quadruple perovskite YCu3Cr4O12 was studied in r2SCAN+U, Reuss's bound at 300 K, where its Reuss bulk modulus at 300 K by r2SCAN+U equals 221.3 GPa.

Within r2SCAN+U, Reuss's bound at 300 K, BaNd2NiO5 (Immm) is found to have a Reuss bulk modulus at 300 K by r2SCAN+U of 125.1 GPa.

MgNi4O8 (#166) was studied in r2SCAN+U, Reuss's bound at 300 K, where its Reuss bulk modulus at 300 K by r2SCAN+U equals 101.6 GPa.